Crystal	Symmetry	System	Method	Mean IS (vs. SmPd3 source) [mm/s]
Gd4O4Se4Zr	No. 12	155Gd nuclear gamma resonance (NGR) spectrum	r2SCAN meta-GGA	0.55
monoclinic GAB	No. 5	155Gd nuclear gamma resonance (NGR) spectrum	r2SCAN meta-GGA	0.54
Gd3LaS6	No. 11	155Gd nuclear gamma resonance (NGR) spectrum	r2SCAN meta-GGA	0.51
Gd2Si2O7	P21/c	155Gd Mössbauer spectrum	r2SCAN meta-GGA	0.59
Gd2S3	Pnma	155Gd Mössbauer spectrum	r2SCAN meta-GGA	0.57
Gd3Ag2Al7	R-3m	155Gd Mössbauer spectrum	r2SCAN meta-GGA	0.48
Bi5Gd9O5	No. 85	155Gd nuclear gamma resonance (NGR) spectrum	r2SCAN meta-GGA	0.57
Gd3Sn7	No. 65	155Gd nuclear gamma resonance (NGR) spectrum	r2SCAN meta-GGA	0.60
Bi2Gd3O8	No. 8	155Gd nuclear gamma resonance (NGR) spectrum	r2SCAN meta-GGA	0.50
Gd2TiMoO8	I-4	155Gd Mössbauer spectrum	r2SCAN meta-GGA	0.56